Crystal & System & Functional & Remark & Result \\
\hline
bare (110) face of molybdenum & reaction SiMe3(OMe) → C4H11OSi* + H* (by C-H scission; SiMe3(OMe) = methoxytrimethylsilane), supercell area of 1.12 nm² & RPBE//r2SCAN+rVV10 & r2SCAN+rVV10 missed its lab check on barriers & energy barrier with respect to the adsorbed state 0.46 eV; energy of the transition state with respect to the separated reactants 0.87 eV \\
Si(111) whose top-layer Si atoms each carry one Cl & etch step (*Si)SiCl3 → *SiCl + SiCl2(g) (SiCl2 leaving; once the site has reacted with 2 HCl), cell area 1.15 nm² & RPBE//r2SCAN+rVV10 & r2SCAN+rVV10 missed its lab check on barriers; includes the strain of a crowded layer & reaction barrier -0.21 eV; barrier for the reverse step, starting from an intermediate 0.99 eV; effective activation energy E_a,eff (largest uphill climb from any state to a later one, desorption included) 0.41 eV \\
amorphous TiO2 surface of 4.1 OH/nm² carrying the O-MoO2Cl* product of the MoO2Cl2 step O-H* + MoO2Cl2 → O-MoO2Cl* + HCl & reaction MoO2Cl* + H2 → MoHO2* + HCl, supercell area of 1.46 nm² & rev-vdW-DF2//r2SCAN+rVV10 & not checked against measurements; one patch of a glass that a learned potential made; the precursor's own reaction is doubtful & energy barrier with respect to the adsorbed state 1.27 eV; energy of the transition state with respect to the separated reactants 1.23 eV; energy of the adsorbed products relative to the separated reactants 0.76 eV; ΔE, separated reactants → separated products 1.14 eV; gaseous product desorption energy 0.38 eV \\
hydrogen-passivated Si0.5Ge0.5(100)-2×1 surface with a single H bonded to every dimer atom & etch step (*Ge)(*GeH)(*Si)SiF + HF(g) + H2O(g) → (*Ge)(*GeH)SiF2 + *SiH + H2O(g) (HF breaking the Si-Si back bond, with H2O as the proton's relay), reactant geometry at Si: r(Si–F) = 1.61, r(Si–Si) = 2.36, r(Si–Ge) = 2.40 and 2.46 Å, scissile bond 2.36 Å, A_cell = 1.22 nm² & rev-vdW-DF2//r2SCAN+rVV10 & r2SCAN+rVV10 missed its lab check on barriers; one random arrangement of the alloy & reaction barrier measured from the adsorbed initial state 1.17 eV; energy of the transition state with respect to the infinitely separated reactants 0.29 eV; activation energy of the reverse reaction starting from the adsorbed products 1.44 eV \\
methylated amorphous SiO2 (a model of SiOCH), with 2.8 Si-CH3 and 1.4 OH per nm², carrying the product of O-H* + Mo(NtBu)2(NMe2)2 → O-Mo(NtBu)2(NMe2)* + HNMe2 & reaction Mo(NtBu)2(NMe2)* + H2 → MoH(NtBu)(NHtBu)(NMe2)*, supercell area of 1.45 nm² & r2SCAN+rVV10 & not checked against measurements; one patch of a glass that a learned potential made; the reference surface relaxed to a lower form; the slab may have a lower form & energy barrier with respect to the adsorbed state 1.46 eV; energy of the transition state with respect to the separated reactants 1.40 eV; energy of the adsorbed products relative to the separated reactants -0.12 eV \\
β-Si3N4(0001) with 6.0 NH2 and 6.0 NH per nm² & reaction N-SiH3* + NH3 + NH3 → N-SiH2(NH2)* + H2 + NH3 (co-reactant's ligand exchange; following N-H* + SiH3(NiPr2) → N-SiH3* + HNiPr2; the grafted Si is bonded to one NH of the surface), 1.50 nm² cell & rev-vdW-DF2//r2SCAN+rVV10 & r2SCAN+rVV10 missed its lab check on barriers & activation energy with respect to the adsorbed reactant 1.14 eV; E_TS − E(separated reactants) 0.49 eV; reverse reaction barrier relative to the adsorbed product state 1.35 eV \\
aminated m-HfO2(001) with 3.8 bridging NH2 and 3.8 bridging OH per nm² & etch step *Hf + *NH2 + HF(g) + H2O(g) → *Hf-F + H2O(g) + NH3(g) (HF turning NH2 into NH3, with H2O as the proton's relay), cell area 1.06 nm² & ωB97M-V//r2SCAN+rVV10 & not checked against measurements; the surface is metastable, as it has a lower form & reaction barrier with respect to the adsorbed reactant 0.18 eV; E_TS − E_separated reactants -0.90 eV; activation energy of the reverse reaction, measured from the adsorbed products 1.17 eV \\
amorphous Al2O3 with 7.2 OH/nm² & reaction MoO2Br2 → MoO2Br* + Br*, supercell area of 1.11 nm² & optB88-vdW//r2SCAN+rVV10 & r2SCAN+rVV10 missed its lab check on barriers; includes a surface proton's move; one patch of a glass that a learned potential made; other bonds change too; the slab has a lower form & energy barrier with respect to the adsorbed state 1.28 eV \\
TiN(111), with a full layer of O in the places of the next N, and H on one O in three, carrying the product of O-H* + MoO2Cl2 → O-MoO2Cl* + HCl & reaction MoO2Cl* + H2 → MoHO2* + HCl, supercell area of 0.93 nm² & RPBE//r2SCAN+rVV10 & not checked against measurements; a structure isn't fully relaxed; includes a surface proton's move & energy barrier with respect to the adsorbed state 1.53 eV \\
amorphous WO3 with 4.1 OH per nm² (a model of tungsten's native oxide) & reaction O-H* + butanal → O-(butanal·H)*, 1.46 nm² cell & rev-vdW-DF2//r2SCAN+rVV10 & r2SCAN+rVV10 missed its lab check on barriers; one patch of a glass that a learned potential made & energy barrier with respect to the adsorbed state 0.52 eV; energy of the transition state with respect to the separated reactants -0.48 eV \\
H/GaN(0001), with the reaction site excluded from the H coverage & reaction H2(g) + CH3* → H* + CH4(g) (exchange with a surface group; the molecule's H atom bonds to the surface group's C atom, and the rest of the molecule stays on the surface) at a surface Ga atom, θ_H = 0.75 ML, neighbouring Ga site occupied by H, cell area 1.05 nm² & HSE06-D3(BJ)//r2SCAN+rVV10 & not checked against measurements & activation energy with respect to the adsorbed reactant 0.91 eV; E_TS − E(separated reactants) 0.67 eV; reverse reaction barrier relative to the adsorbed product state 1.17 eV; maximum uphill energy along the full pathway through desorption, from any state to any later one 0.91 eV \\
m-ZrO2(-111) hydroxylated with 4.5 bridging OH nm⁻² & reaction O-H* + Hf(MeCp)2Me2 → O-Hf(MeCp)2Me* + CH4 (Hf(MeCp)2Me2 = dimethylbis(methylcyclopentadienyl)hafnium), supercell area of 1.33 nm² & rev-vdW-DF2//r2SCAN+rVV10 & r2SCAN+rVV10 missed its lab check on barriers; a lower path may exist & energy barrier with respect to the adsorbed state 0.49 eV; energy of the transition state with respect to the separated reactants -0.43 eV \\
otherwise H-covered 4H-SiC(0001) with bilayer steps & reaction C2H2(g) → C2H2* (addition to dangling bonds; one C atom bonds to each site) at an atom of a step's edge and a top atom bonded to it (bare C and bare Si), 2.62 nm² cell & r2SCAN+rVV10 & this method missed its lab check on barriers & activation energy with respect to the adsorbed reactant 0.05 eV; E_TS − E(separated reactants) -0.59 eV; reverse reaction barrier 2.41 eV \\
bare (110) face of tungsten & reaction MoF6 → MoF5* + F* at a full inhibitor layer of acetic acid (bound by AcOH → C2H3O2* + ½ H2; 7.4 per nm²), less one molecule per cell,, supercell area of 1.48 nm² & optB88-vdW//r2SCAN+rVV10 & not checked against measurements; the adsorbed precursor is ionized, so this holds only at about one per cell & energy barrier with respect to the adsorbed state 1.29 eV \\
Ru(0001) at full monolayer H* coverage on fcc sites & reaction aniline → C6H6N* + H* (by C-H scission), supercell area of 1.01 nm² & rev-vdW-DF2//r2SCAN+rVV10 & r2SCAN+rVV10 missed its lab check on barriers & energy barrier with respect to the adsorbed state 2.17 eV; energy of the transition state with respect to the separated reactants 1.49 eV \\
slab of Ge(111) whose top-layer atoms are each capped with one H & etch step (*Ge)3GeH + HF(g) + H2O(g) → (*Ge)3GeF + H2(g) + H2O(g) (HF replacing H, with H2O as the proton's relay), in-plane cell area of 1.25 nm² & r2SCAN+rVV10 & this method missed its lab check on barriers & reaction barrier measured from the adsorbed initial state 1.36 eV; energy of the transition state with respect to the infinitely separated reactants 0.65 eV; activation energy of the reverse reaction starting from the adsorbed products 1.40 eV \\